Calculated properties

WTeS (C2/m, no. 12) by vdW-DF2 → volume 25 Å³/atom
ordered Ba0.5Sr0.5Al4 (C2/m, no. 12), Zn substitutional on Al (site 3 of 3), 1 in every 24 substituted by GGA-PBEsol → substitutional energy -0.2 eV
ordered ZnSe0.75Te0.25 (Amm2, no. 38) by GGA-PBEsol → directionally averaged hole effective mass (harmonic mean) 0.207 m_e, G_Hill 27.29 GPa, Young's modulus E in the Hill approximation 71.22 GPa, Poisson's ratio from the Hill-averaged bulk and shear moduli 0.305, v_L (polycrystal) 4.216 km s⁻¹, aggregate shear-wave velocity V_S 2.234 km s⁻¹
(111) Cu3Ni surface (Pm-3m, no. 221), 8.2 Å thick by r²SCAN (remark: doubtful: it includes the strain energy of another functional's geometry) → surface energy σ 1.7 J/m²